DFT results

r2SCAN+U run on AlTiSiO5 in Pnma finished: computed energy gap = 1.54 eV
an optimally tuned hybrid with spin-orbit coupling run on CsMgP7 in No. 19 finished: computed energy gap = 3.55 eV